DFT results

PtNiSi (P63/mmc, no. 194) by WC -> density of states at the Fermi level 0.539 states/eV per atom
rock salt VC (Fm-3m, no. 225) by WC -> density of states at the Fermi level 0.570 states/eV per atom, Fermi velocity averaged over the Fermi surface 4.637 10⁵ m/s
ordered CdS0.25Se0.75 (P4/mmm, no. 123) by LDA -> density of states at the Fermi level 0.246 states/eV per atom
body-centered cubic Al by PBEsol -> density of states at the Fermi level 0.415 states/eV per atom, Fermi velocity averaged over the Fermi surface 16.42 10⁵ m/s, structural energy difference ΔE relative to the fcc phase 104.2 meV per atom
rock-salt TiN (Fm-3m), -1% uniaxial strain along [001] by r2SCAN+D3(BJ)-ATM -> density of states at the Fermi level 0.401 states/eV per atom, Fermi velocity averaged over the Fermi surface 7.452 10⁵ m/s, strain-induced change in total energy 1.879 meV per atom, uniaxial normal stress (compression negative) -6.454 GPa
ScBiFe2O6 (R3) by PW91 -> density of states at the Fermi level 0.596 states/eV per atom, spin polarization around the Fermi energy -100 %, largest local spin magnetic moment μ_spin 3.579 μB
ordered Zr0.5Ti0.5H2 (C2/m, no. 12) by revPBE -> density of states at the Fermi level 0.300 states/eV per atom
Sr2NbPbO6 (P4/mmm, no. 123) by PBE -> density of states at the Fermi level 0.087 states/eV per atom
Cd3SeTe2 (P-6m2, no. 187) by r2SCAN -> density of states at the Fermi level 0.223 states/eV per atom
ordered NiGe0.5Si0.5 (Pmc21, no. 26), ε_biax = +1.5% in the (001) plane by PBEsol -> density of states at the Fermi level 0.290 states/eV per atom, strain-induced change in total energy 4.359 meV per atom, average in-plane stress (σxx + σyy)/2 (tensile > 0) 3.747 GPa
WSeTe (P3m1), at 2 GPa by PBE+rVV10L -> density of states at the Fermi level 0.297 states/eV per atom, Fermi velocity averaged over the Fermi surface 3.215 10⁵ m/s
WReS2Se2 (P3m1, no. 156) by r2SCAN+rVV10 -> density of states at the Fermi level 0.523 states/eV per atom